r2SCAN + spin-orbit coupling gives AuBiBaSe₃ (P2₁/m) a SOC-induced valence-band spin splitting of 0.00 meV, a linear-in-k valence-band spin-splitting parameter of 0.00 eV Å, a conduction-band spin splitting Δc of 0.00 meV and a k-linear conduction-band spin-splitting coefficient of 0.00 eV Å.